At the the learned potential PET-OMATPES, at its own relaxed structure and not DFT's level, Li2V2O5 in Pmma shows an average atomic volume at the MLIP-relaxed geometry of 10.83 Å³ per atom, a formation energy ΔEf predicted by a machine-learned interatomic potential (MLIP) for its own relaxed structure of -2.439 eV/atom and a MLIP E_hull (MLIP-relaxed structure) of 138 meV atom⁻¹.
At the the learned potential PET-MAD, at its own relaxed structure and not DFT's level, RbPd2Te3 in R-3m shows an average atomic volume at the MLIP-relaxed geometry of 31.18 Å³ per atom, a formation energy ΔEf predicted by a machine-learned interatomic potential (MLIP) for its own relaxed structure of -0.647 eV/atom and a MLIP E_hull (MLIP-relaxed structure) of -11 meV atom⁻¹.
According to a learned potential, which relaxed it where DFT didn't, Zr3Nb2Si3B in P6_3/mcm, #193 has an average atomic volume at the MLIP-relaxed geometry of 16.04 Å³ per atom, a formation energy ΔEf predicted by a machine-learned interatomic potential (MLIP) for its own relaxed structure of -0.865 eV/atom and a MLIP E_hull (MLIP-relaxed structure) of 45 meV atom⁻¹.
At the a learned potential, which relaxed it where DFT didn't level, MnPb8O in P-3m1 shows an average atomic volume at the MLIP-relaxed geometry of 26.48 Å³ per atom, a formation energy ΔEf predicted by a machine-learned interatomic potential (MLIP) for its own relaxed structure of -0.359 eV/atom and a MLIP E_hull (MLIP-relaxed structure) of 49 meV atom⁻¹.
According to a learned potential, which relaxed it where DFT didn't, intermetallic LiTbMg3Cd2 in F222, #22 has an average atomic volume at the MLIP-relaxed geometry of 22.11 Å³ per atom, a formation energy ΔEf predicted by a machine-learned interatomic potential (MLIP) for its own relaxed structure of -0.117 eV/atom and a MLIP E_hull (MLIP-relaxed structure) of 74 meV atom⁻¹.
At the a learned potential, which relaxed it where DFT didn't level, the strontium osmium technetium oxide Sr3Os2Tc2O12 in C2, #5 shows an average atomic volume at the MLIP-relaxed geometry of 12.32 Å³ per atom, a formation energy ΔEf predicted by a machine-learned interatomic potential (MLIP) for its own relaxed structure of -1.937 eV/atom and a MLIP E_hull (MLIP-relaxed structure) of 43 meV atom⁻¹.
At the the learned potential PET-OMATPES, at its own relaxed structure and not DFT's level, the gadolinium ruthenium iodide Gd8Ru8I3 in P-6m2, #187 shows an average atomic volume at the MLIP-relaxed geometry of 28.80 Å³ per atom, a formation energy ΔEf predicted by a machine-learned interatomic potential (MLIP) for its own relaxed structure of -0.488 eV/atom and a MLIP E_hull (MLIP-relaxed structure) of 114 meV atom⁻¹.
At the a learned potential, which relaxed it where DFT didn't level, intermetallic Sc3Pt3Be2 in P6_3/mcm, #193 shows an average atomic volume at the MLIP-relaxed geometry of 15.88 Å³ per atom, a formation energy ΔEf predicted by a machine-learned interatomic potential (MLIP) for its own relaxed structure of -0.780 eV/atom and a MLIP E_hull (MLIP-relaxed structure) of 221 meV atom⁻¹.